First-principles data

With r2SCAN+rVV10 shifted to the HSE06 gap, we obtain for NdSmGeI2 (P3m1) (remark: 4f levels left out) a theoretical absorption onset relative to the band gap of 0.32 eV, an optical absorption edge at 10 μm⁻¹ (direct transitions only) of 0.77 eV, a coefficient of direct absorption for 589 nm light of 32 per μm and an ideal solar cell efficiency for a 0.5 μm thick absorber with direct absorption only of 8.6 %. With r²SCAN, we obtain for ScRhInAl4 (P4/mmm) a Sc 3d contribution to N(E_F) in states per eV per Sc atom of 0.59, a Rh 4d contribution to N(E_F) in states per eV per Rh atom of 0.26, an In 5s contribution to N(E_F) in states per eV per In atom of 0.006, an In 5p contribution to N(E_F) in states per eV per In atom of 0.17 and an Al 3p contribution to N(E_F) in states per eV per Al atom of 0.19. Calculations on Mn3GeBr8 (R-3m) with r2SCAN+U+rVV10 yield a volume of 27.6 Å³ per atom. With HSE, we obtain for Cu2CdO4 (I4_1/a) a theoretical energy band gap of 1.76 eV. With r²SCAN, we obtain for Sc5AgIn6 (Immm) a DOS at E_F of 0.52 per eV per atom. Calculations on RbK2AcF6 (C2/m) with r²SCAN yield a m_e* of 0.59 m_0. Calculations on Ba3Si6O12N2 (P-3) with r²SCAN yield a stiffness coefficient c11 of 178 GPa, a stiffness coefficient c12 of 58.7 GPa, a stiffness coefficient c13 of 32.9 GPa, a stiffness coefficient c33 of 117 GPa, a stiffness coefficient c44 of 40.8 GPa and a stiffness coefficient c14 of 14.7 GPa. Calculations on RbLiTcCl6 (P-31c) with r2SCAN+rVV10 shifted to the HSE06 gap yield a long-wavelength refractive index of 1.80, an optical permittivity ε_opt of 3.25, a refractive index n (λ = 589 nm) of 1.86, a static electronic birefringence of 0.017, a Δn at 589 nm of 0.028 and an Abbe no. of 17. Calculations on TiTaNbIr (F-43m) with r²SCAN yield a bulk modulus K of 223 GPa. With r2SCAN+rVV10, we obtain for CaAg2Te2 (P-3m1) an E(VB) − E(VB−1) of 0.00 eV. With r2SCAN+rVV10, we obtain for LiAgCaBr4 (Imma) a nearest-neighbour Ag–Br distance of 2.62 Å, a nearest-neighbour Li–Br distance of 2.71 Å and a nearest-neighbour Ca–Br distance of 2.86 Å. Calculations on LiYI3 (P2_1/m) with r2SCAN+rVV10 yield a volume of 34.3 Å³ per atom.